cobalt digermanide (111) [Cmce] on a ScAlN₂(100) [Pmc2₁] [wurtzite (11-20)] substrate; r2SCAN+rVV10 (remark: this method failed a lab check: work of separation); interfacial work of separation: 1.82 J m-2
NbO [Pm-3m]; r²SCAN; volumetric mass density: 7.23 g/cc; decomposition energy (negative if stable): -51 meV per atom; E_coh per atom: 6.85 eV per atom; density of states at the Fermi energy: 0.35 per eV per atom; vs measured: density 7.26 g/cm³ (293 K), cohesive energy 7.3 eV per atom (heat of atomization of crystalline solid)
bilayer with zirconium nitride chloride on top of phosphorene; HSE06 with r2SCAN's spin-orbit shift; calculated E_g(phosphorene): 1.55 eV; calculated E_g(ZrNCl): 2.88 eV
carbon(0001) [P6₃/mmc] on a CaGe₂O₅(10-1) [P-1] substrate; r2SCAN+rVV10 (remark: this method failed a lab check: work of separation); interfacial work of separation: 0.359 J m-2
boron carbide (010) [Cm] on a polonium dioxide (111) [Fm-3m] substrate; r2SCAN+rVV10; interfacial work of separation: 4.21 J m-2; shortest distance across the interface: 1.39 Å; interface dipole Δ: 0.229 eV
Im-3m V(110) on I-42d CuInSe2(110); r2SCAN+rVV10 (remark: this method failed a lab check: work of separation); interfacial work of separation: 2.75 J m-2
C2/m HgCdO2(11-1) on Fm-3m SrF2(110); r2SCAN+rVV10; interfacial work of separation: 0.537 J m-2; shortest distance across the interface: 2.48 Å; interface dipole Δ: 0.554 eV
rubidium oxide (100) [Fm-3m] on magnesium selenide (100) [Fm-3m]; r2SCAN+rVV10 with HSE06 band edges; VBO (Rb₂O − MgSe): 2.08 eV; CBO (Rb₂O − MgSe): 2.29 eV
tungsten disulfide (0001) [P6₃/mmc] covered by samarium(0001) [P6₃/mmc]; r2SCAN+rVV10 with HSE06 band edges (remark: this method failed a lab check: a barrier's change between two metals on one substrate; 4f levels left out); electron barrier height: 0.535 eV; hole barrier height: 0.969 eV
I41/a SrMoO4(001) on P4/nmm WO3(001); r2SCAN+rVV10; interfacial work of separation: 0.651 J m-2; shortest distance across the interface: 2.23 Å; interface dipole Δ: -0.528 eV
bilayer with CaFI on top of molybdenum sulfide selenide; r2SCAN+rVV10 with HSE06 band edges; CBO (CaFI − MoSeS): 2.56 eV
film of Ga₀.₈Ge₀.₂O₁.₆ on gallium nitride; r2SCAN with hybrid band edges (remark: a learned potential made the glass); valence band offset (VBO, barrier for holes): 1.13 eV